DFT results

Q: What does revPBE+D3(BJ) give for Cu6AlSn (Pmm2) (+1.5% uniaxial strain along [001])?
A: The density of states within about 0.2 eV of the Fermi level is 0.268 states/eV per atom.

Q: What does LDA give for ordered Ba₀.₅Sr₀.₅NbO₃ (P4/mmm, No. 123)?
A: The density of states within about 0.2 eV of the Fermi level is 0.237 states/eV per atom.

Task: estimate the LDA (VWN) result for Al (aluminium).
Answer: density of states within about 0.2 eV of the Fermi level 0.398 states/eV per atom and mean Fermi velocity 15.23 10⁵ m/s

Task: estimate the PBE+D4 result for InBSb₂ (P-4m2, No. 115) (+1% biaxial strain in the (100) plane).
Answer: density of states within about 0.2 eV of the Fermi level 0.135 states/eV per atom, energy relative to the unstrained cell 1.833 meV/atom and mean in-plane stress, positive in tension 1.020 GPa

Task: estimate the PBE result for Fe₂CoNi (Pmmm, No. 47) (+1% biaxial strain in the (100) plane).
Answer: density of states within about 0.2 eV of the Fermi level 1.020 states/eV per atom, mean Fermi velocity 2.963 10⁵ m/s, spin polarisation near the Fermi level -47.66 % and largest spin moment on one atom 2.555 μB

Task: estimate the rSCAN result for ReNiP (F-43m, No. 216).
Answer: density of states within about 0.2 eV of the Fermi level 0.904 states/eV per atom and mean Fermi velocity 2.244 10⁵ m/s

Task: estimate the PBEsol result for B2 ruthenium monoaluminide.
Answer: density of states within about 0.2 eV of the Fermi level 0.809 states/eV per atom and mean Fermi velocity 5.494 10⁵ m/s

Task: estimate the r2SCAN result for Nb2Te (P-3m1).
Answer: density of states within about 0.2 eV of the Fermi level 0.896 states/eV per atom

Task: estimate the PBE result for FeNi2Ge (P4/mmm) (+2% biaxial strain in the (001) plane, other dimensions held) (remark: not the ground state).
Answer: density of states within about 0.2 eV of the Fermi level 0.842 states/eV per atom, mean Fermi velocity 2.206 10⁵ m/s, spin polarisation near the Fermi level -44.46 %, largest spin moment on one atom 2.310 μB, energy relative to the unstrained cell 10.60 meV/atom and mean in-plane stress, positive in tension 7.027 GPa

Task: estimate the r2SCAN result for Si₉C (Cm, No. 8).
Answer: density of states within about 0.2 eV of the Fermi level 0.030 states/eV per atom

Task: estimate the rev-vdW-DF2 result for PbTe₃S (Cm, No. 8) (remark: doubtful).
Answer: density of states within about 0.2 eV of the Fermi level 0.234 states/eV per atom

Q: What does r2SCAN give for Nb (columbium) (Fm-3m, No. 225)?
A: The density of states within about 0.2 eV of the Fermi level is 1.350 states/eV per atom and the mean Fermi velocity is 5.353 10⁵ m/s.